DFT results

Mo3MnAl2C2 (P3m1) by HISS => electronic DOS in a window of about ±0.2 eV centered on the Fermi energy 0.300 states/eV per atom, near-EF spin polarization 20.45 %, maximum site-projected spin moment 3.121 Bohr magnetons
orthorhombic Sc2SbS (Pnma, #62), (100) face, 9.9 Å thick by WC => electronic DOS in a window of about ±0.2 eV centered on the Fermi energy 0.545 states/eV per atom
tetragonal MgScIr4Ga2 (P4/mmm, #123), neutral gallium-on-magnesium antisite, 32 atoms/cell by PBEsol => electronic DOS in a window of about ±0.4 eV centered on the Fermi energy 0.170 states/eV per atom
cubic ScIrCoIn (F-43m, #216), substitutional hafnium on the scandium site, 1 of 8 replaced by PBEsol (remark: doubtful) => near-EF spin polarization 6.87 %, total magnetization of the cell 0.706 Bohr magnetons, maximum site-projected spin moment 0.132 Bohr magnetons
La3Pt2Si4 (C2/m), neutral La vacancy (site 1 of 2), 27-atom cell by AM05 => electronic DOS in a window of about ±0.4 eV centered on the Fermi energy 0.607 states/eV per atom
triclinic ordered Cd0.75Zn0.25S0.75Te0.25 (P1, #1), substitutional silver on the cadmium site (site 2 of 6), 1 of 12 replaced by r2SCAN (remark: doubtful) => energy of substitution 1.4 eV
Pd3Au4AgSn8 (P-3m1), neutral Ag-on-Au antisite (next to 1 Ag, 1 Pd and 6 Sn), 48-atom cell, from the pure elements by HSE06 (remark: doubtful: it includes the strain energy of another functional's geometry) => ΔEf 0.5 eV
cubic YZrZn2 (Fm-3m, #225), (110) face, 9.6 Å thick by PBEsol => WF 3.8 eV